Simulation summary

monoclinic MgAu₃In (Cm) | r²SCAN | ρ × λ (worst axis): 16.7 ×10⁻¹⁶ Ω m²